Simulation summary

- Zr₃Tc/amorphous HfO₂ interface: r²SCAN (remark: a learned potential made the glass; this method failed a lab check: effective work function on HfO₂) metal gate effective work function 3.52 eV